Calculated properties

We ran ωB97M-V/SMD//B3LYP-D4 on F⁻ attack on an YCl2(H2O)-OY(OH)2(H2O) cluster representing Y2O3 with Y–O bond rupture in aqueous medium (3 added explicit waters, c(etchant) = 1 mol/L, via initial addition of the new group to the metal) (remark: this method missed its lab check; the metal has fewer neighbors than in many solids, so may react far more easily than its film; the metal may hold too few waters; ωB97M-V's barriers on metals are below measured ones; forms with a further bridge, which can be much lower, were left out) and found that its ΔG‡ at 25 °C (maximum rise in G from the reactants or any prior minimum) is 53.3 kJ mol⁻¹ and its base-10 logarithm of the per-bond Eyring rate in s⁻¹ at 25 °C and an etchant concentration of 1 mol L⁻¹ is 3.5.
We ran ωB97M-V/C-PCM//B3LYP-D4 on the rupture of the Hf–N linkage of Hf(OH)3-NHHf(OH)3, a molecular model of the oxidised hafnium nitride surface, by the F⁻ anion in aqueous medium (3 added explicit waters, c(etchant) = 1 mol/L, via initial addition of the new group to the metal) (remark: this method missed its lab check; the metal has fewer neighbors than in many solids, so may react far more easily than its film; the metal may hold too few waters; ωB97M-V's barriers on metals are below measured ones; forms with a further bridge, which can be much lower, were left out) and found that its ΔG‡ at 25 °C (maximum rise in G from the reactants or any prior minimum) is 97.7 kJ mol⁻¹ and its base-10 logarithm of the per-bond Eyring rate in s⁻¹ at 25 °C and an etchant concentration of 1 mol L⁻¹ is -4.3.
We ran ωB97M-V/C-PCM//B3LYP-D4 on Si-N bond breaking by HF2⁻(aq) in SiCN modeled as a Si(NH2)3-N(CH3)2 cluster (extra explicit waters: 3, etchant: 1 M, mechanism: associative) (remark: this method missed its lab check; ωB97M-V's Si-N barriers are far below those from measured etch rates) and found that its ΔG‡ at 25 °C (maximum rise in G from the reactants or any prior minimum) is 41.6 kJ mol⁻¹ and its base-10 logarithm of the per-bond Eyring rate in s⁻¹ at 25 °C and an etchant concentration of 1 mol L⁻¹ is 5.5.
When H3PO4-mediated aqueous Si–N bond hydrolysis in the Si(OSiH3)(NH2)2-NHSiH3 cluster model of SiO_xN_y (extra explicit waters: 3, etchant: 1 M, mechanism: associative) is calculated with LC-ωPBE-D3(BJ)/SMD//B3LYP-D4 (remark: this method missed its lab check; probably overstates the barrier, as another protonated group would leave first; ωB97M-V's Si-N barriers are far below those from measured etch rates), the maximum Gibbs energy rise from the reactants or any on- or off-path minimum to a later transition state at 25 °C is 100.1 kJ mol⁻¹ and the base-10 logarithm of the per-bond Eyring rate in s⁻¹ at 25 °C and an etchant concentration of 1 mol L⁻¹ is -4.8.